Formula & Symmetry & Method & Remark & Result \\
\hline
Ga4B2As3Sb3 & P3m1, #156 & PBEsol+D3(BJ) & - & volume 21.8 Å3/atom \\
In3NPSb & P3m1, #156 & DFT (PBEsol) & doubtful & c-axis resistivity due to electron-phonon scattering at room temperature 220.0 uOhm cm; e-ph coupling constant 0.456 \\
NbAg2Cu & P4/mmm, #123 & DFT (PBEsol) & - & net magnetization 0.30 Bohr magnetons per atom \\
KAg3ZrSe4 & P-43m, #215 & DFT-LDA & - & E_form -0.69 eV per atom \\